formula; case; theory; remark; ⁷⁵As nuclear quadrupole coupling constant [MHz]; asymmetry parameter of the electric-field-gradient (EFG) tensor
GaAs; Sn_As center, charge 0, spin 1/2, about C1 symmetry, nucleus: As with 4 Ga at 2.45 to 2.48 Å, 3.98 Å from the atom with the most spin; hybrid DFT (HSE06); "probably depends on the cell's size; sensitive to the k-mesh; rough, as it's sensitive to the k-mesh; the sign means little, as η is near 1"; -7.13; 0.99